First-principles data

formula & space group & system & functional & remark & result \\
\hline
adlayer of vtms on Al/Cu-terminated η2-CuAl(001) (axes b < c < a) & - & 1.48 nm² cell, vtms: vinyltrimethylsilane, SiC5H12 & rev-vdW-DF2 & a forced packing, past saturation & work function (4.1 per nm²) 4.33 eV; mean Bader charge per adsorbate (4.1 per nm²) -1.12 e \\
initially unpassivated gold (100) surface with fluorine adsorbed to an areal density of 17.8 atoms/nm² & - & surface area of 1.34 nm² per cell & r²SCAN+rVV10 & a rebuilt layer, which a real surface needn't reach; this method missed its lab check on level shifts & work function 7.93 eV; change in work function from the unmodified surface 2.80 eV \\
Ni & Fm-3m, cubic & freestanding 0.69-nm-thick (100)-oriented thin film, number of atomic layers N = 4 & r²SCAN on rescaled PBEsol geometries & this method missed its lab check on elements' work functions & work function 4.92 eV \\
ScAl & Pm-3m & free-standing 0.48 nm thick (110) film, 2 atomic layers & RPBE on rescaled r²SCAN geometries & this method missed its lab check on elements' work functions & work function 3.21 eV \\
NiSi & Pnma, orthorhombic & freestanding 1.28-nm-thick (100)-oriented thin film, slab of 20 atomic layers cleaved to leave Si 0.87 Å above the underlying Ni plane on each face, upper face carrying an ordered array of 5.4 O adatoms per nm² & DFT-r2SCAN & this method missed its lab check on elements' work functions & work function (mean of the top and bottom faces) 5.48 eV \\
Ta2Si & I4/mcm, tetragonal & freestanding 1.16-nm-thick (110)-oriented thin film, 11 atomic layers thick, Ta surface and Si subsurface layers on each side, 0.75 Å apart before relaxation & RPBE on rescaled r²SCAN geometries & this method missed its lab check on elements' work functions & work function 3.87 eV \\
Nb & Im-3m, cubic & freestanding 3.99-nm-thick (110)-oriented thin film, number of atomic layers N = 17 & DFT-r2SCAN & this method missed its lab check on elements' work functions & work function 4.58 eV \\
an adlayer of NH on Ir(100) & - & 1.19 nm² cell & rev-vdW-DF2 & - & work function (13.4 per nm²) 4.70 eV; mean Bader charge per adsorbate (13.4 per nm²) -0.47 e \\
TiSi2 & Fddd & free-standing 1.24 nm thick (111) film, with a the shortest axis and c the longest, 20 atomic layers, both faces Si-terminated and cut 0.28 Å above the next Si layer, with 4.4 Cl atoms/nm² adsorbed in an ordered layer on the top face & PBEsol on rescaled r²SCAN geometries & this method missed its lab check on elements' work functions & work function (mean of the top and bottom faces) 4.88 eV \\
Rh(100) carrying a 1,3-cyclohexadiene adlayer & - & 1.82 nm² cell, chd: 1,3-cyclohexadiene & rev-vdW-DF2 & at best metastable in rev-vdW-DF2 & work function (1.1 per nm²) 4.31 eV; mean Bader charge per adsorbate (1.1 per nm²) -0.13 e \\
PdSi & Pnma, orthorhombic & suspended 1.36 nm diameter [010]-oriented nanowire, 34 atoms/cell, cell formula Pd17Si17 & PBEsol on rescaled r²SCAN geometries & this method missed its lab check on elements' work functions & work function 4.83 eV \\
atomic N adlayer on Al/Ru-terminated RuAl(110) & - & in-plane cell area 1.01 nm² & rev-vdW-DF2 & - & work function (7.9 per nm²) 5.50 eV; mean Bader charge per adsorbate (7.9 per nm²) -1.30 e \\
initially unpassivated silver (111) surface with nitrogen adsorbed to an areal density of 3.5 atoms/nm² & - & surface area of 0.86 nm² per cell & RPBE//r²SCAN+rVV10 & a rebuilt layer, which a real surface needn't reach; r2SCAN+rVV10 missed its lab check on level shifts & work function 4.66 eV; change in work function from the unmodified surface 0.40 eV \\
Co & Fm-3m & free-standing 0.87 nm diameter [110] nanowire, 14 atoms per repeat & r²SCAN on rescaled PBEsol geometries & this method missed its lab check on elements' work functions & work function 4.46 eV \\
MoO3 adsorbed on Mo(321) & - & in-plane cell area 1.11 nm² & rev-vdW-DF2 & - & work function (0.9 per nm²) 4.62 eV; mean Bader charge per adsorbate (0.9 per nm²) -1.62 e; work function (3.6 per nm²) 5.20 eV; mean Bader charge per adsorbate (3.6 per nm²) -1.67 e; work function (7.2 per nm²) 6.11 eV; mean Bader charge per adsorbate (7.2 per nm²) -1.08 e \\
OsAl & Pm-3m & free-standing 0.78 nm thick (111) film, 9 atomic layers, both faces Al-terminated & RPBE on rescaled r²SCAN geometries & this method missed its lab check on elements' work functions & work function 4.61 eV \\